Simulation summary

Calculations on SnPbSe2 (P4/mmm) with PBE0 (remark: doubtful: it includes the strain energy of another functional's geometry) yield an alloy formation enthalpy from the Fm-3m parent compounds PbSe and SnSe of 36.89 meV/atom.

Calculations on SnPb3Se4 (Pm-3m) with PBEsol (remark: doubtful: it includes the strain energy of another functional's geometry) yield an alloy formation enthalpy from the Fm-3m parent compounds PbSe and SnSe of 5.683 meV/atom.